DFT results

formula  symmetry  method  result  measured
hexagonal SmPt2Cu3(21-30)  P6/mmm, no. 191  r²SCAN  γ_surf 1.67 J/m²  -
ThIrP  I41md  r²SCAN  volume per atom 20.1 Å3/atom  -
orthorhombic Ag2S3  Fdd2, no. 43  r²SCAN  bulk modulus B0 25 GPa  -
Ni  -  r²SCAN  shear elastic modulus 110 GPa; Young modulus 283 GPa  shear modulus = 80 GPa, Young's modulus = 214 GPa (cold drawn)